Simulation summary

| Crystal | Space group | Theory | Density [g/cc] | Mean NN distance [Å] | Lattice parameter a [Å] | Lattice constant b [Å] | c-axis lattice parameter [Å] | avg. NN distance (Cl) [Å] |
|---|---|---|---|---|---|---|---|---|
| Cs2YbBrCl3 | Immm | r2SCAN | 4.034 | 2.912 | 5.324 | 5.584 | 17.31 | 2.681 |